{"formula": "PdPt3In", "sg": "Pnma", "xc": "DFT (r2SCAN)", "interband ε2 (0.5 eV)": 126, "interband ε2 (0.75 eV)": 70, "interband ε2 (1 eV)": 58, "interband ε2 (1.25 eV)": 41, "interband ε2 (1.5 eV)": 31, "interband ε2 (2 eV)": 22}
{"formula": "V2MnRh", "sg": "P4/mmm", "xc": "DFT (r2SCAN)", "interband ε2 (3 eV)": 18, "interband ε2 (5 eV)": 11}
{"formula": "YAuP2", "sg": "P4/nmm", "xc": "DFT (r2SCAN)", "interband ε2 (3 eV)": 11, "interband ε2 (5 eV)": 8.1}
{"formula": "Ti4Zn2N", "sg": "Fd-3m", "xc": "DFT (r2SCAN)", "interband ε2 (3 eV)": 13, "interband ε2 (5 eV)": 7.5}